With vdW-DF2, we obtain for Mg2SSe [P-4m2] (+2.4% uniaxial strain along [001]) a strain energy of 1.622 meV/atom and an applied uniaxial stress (σ > 0 for tension) of 0.850 GPa.
With r2SCAN meta-GGA, we obtain for rhombohedral Zn2Mg3O5 [R-3m, #166] (at p = 4 GPa) a calculated minimum direct energy gap of 3.793 eV.
Calculations on tetragonal GeSiC2 [P-4m2, #115] (biaxially strained by +2% in the (001) plane) with r2SCAN meta-GGA yield a strain energy of 11.03 meV/atom and an average in-plane stress (σxx + σyy)/2 (tensile > 0) of 7.839 GPa.
Calculations on Hg2Ga2O5 [R3m] with DFT (PBEsol) yield a wavenumber of the lowest-lying optical phonon at the Brillouin zone centre (negative if imaginary) of 23.02 cm^-1.
With r2SCAN meta-GGA, we obtain for tetragonal AlInS2 [I4/mcm, #140] (remark: without LO-TO splitting) a highest optical phonon frequency at Γ of 521 cm^-1.
Calculations on CsCl-type AlIr (uniaxially strained by -2.25% along [001]) with PET-OMat-S (machine-learned potential) yield a wavenumber of the lowest-lying optical phonon at the Brillouin zone centre (negative if imaginary) of 282.2 cm^-1.
With DFT (PBEsol), we obtain for triclinic Ni3Pt3Co3W2Mn [P-1, #2] (remark: doubtful: it relaxed to a cell whose proportions differ from the given one's by over 8%) a volume of 12.5 A^3/atom.
With DFT (PBEsol), we obtain for PtNi4 [I4/m] (remark: without LO-TO splitting) a highest optical phonon frequency at Γ of 262 cm^-1.